LaSeS in Cm, no. 8 by sX-LDA (remark: doubtful: it includes the strain energy of another functional's geometry) → mixing energy relative to LaSe2 and LaS2 in the Immm structure 16.22 meV atom⁻¹
La2Se3S in Imm2, no. 44 by r2SCAN+D4 (remark: doubtful: it includes the strain energy of another functional's geometry) → mixing energy relative to LaSe2 and LaS2 in the Immm structure 28.93 meV atom⁻¹